First-principles data

Q: What does PBEsol+DMFT give for Al3CoCu2Sc2Zr(010) surface (Amm2) (5.7 Å thick film)?
A: The largest persistent d-electron local moment in the paramagnet is 0.107 μ_B, the highest instantaneous on-site magnetic moment of the d electrons is 1.375 μ_B and the quasiparticle mass renormalization is 1.038.

Q: What does PBEsol give for Ag3Au4La2(001) surface (Fmmm) (21.7 Å thick film)?
A: The surface energy per unit area is 0.97 J m-2.

Task: estimate the MACE-MPA-0 (machine-learned potential) result for B_{C} (site 2 of 2) in C3GaHf4 (P63/mmc) (1-in-18 replacement).
Answer: ΔE_sub 1.27 eV

Q: What does HSE06 give for TeSeO4 (Ima2)?
A: The theoretical band gap Eg is 4.27 eV.

Task: estimate the PET-MAD-S 1.6 (machine-learned potential) result for HfN4Nb2Zr (P3m1) (remark: without LO-TO splitting).
Answer: highest optical phonon frequency at Γ 673 1/cm

Q: What does r2SCAN give for V_{N}^{×} (site 1 of 7) in Al5AsGa3N7 (Cm) (32-atom supercell, referenced to the pure elements)?
A: The formation energy E_f is 5.53 eV.

Task: estimate the r2SCAN result for V3W (Immm).
Answer: volume per atom 14.0 Å³/atom

Q: What does rev-vdW-DF2 give for a nanosheet of orthorhombic PdS2 (1-layer-thick film)?
A: The ionization potential (IP) is 5.77 eV.

Q: What does PBEsol give for Ga3PtSn2Y3(10-10) surface (P-62m) (12.5 Å thick film)?
A: The surface energy per unit area is 0.84 J m-2.

Q: What does optB88-vdW give for B4Y(101) surface (P4/mbm) (6.9 Å thick film)?
A: The density of electronic states g(E) within roughly 0.2 eV on either side of the Fermi level is 0.183 states/eV per atom.

Task: estimate the PBEsol result for the (010) surface of GaAl2N3 (Cc) (9.4 Å film).
Answer: ionization potential (IP) 5.82 eV

Task: estimate the HSE06 result for a neutral Y-on-In antisite in Y2InP (R-3m) (28-atom cell, from the pure elements) (remark: doubtful: it includes the strain energy of another functional's geometry).
Answer: formation energy E_f 1.93 eV

Task: estimate the HSE06 result for Mn_{P}^{×} in F2MnO8P2V (P-1) (28-atom supercell, referenced to the pure elements) (remark: doubtful: it includes the strain energy of another functional's geometry).
Answer: formation energy E_f 5.08 eV

Task: estimate the vdW-DF-C09 result for Au2Pt7(0001) surface (P-31m) (20.6 Å thick film).
Answer: WF 5.93 eV

Q: What does HSE06 give for Ca6PdAu5 (Cmmm)?
A: The density of electronic states g(E) within roughly 0.4 eV on either side of the Fermi level is 0.489 states/eV per atom.

Task: estimate the r2SCAN+D3(BJ) result for S substituting for As (site 3 of 8) in In5Al3As8 (R3m) (1 in 24) (remark: doubtful: it includes the strain energy of another functional's geometry).
Answer: ΔE_sub 0.46 eV